[SOGGA] Nb2MoRu [P4/mmm], neutral Nb_{Ru} defect, 32-atom cell: DOS near E_F (about ±0.4 eV) = 0.557 states/eV per atom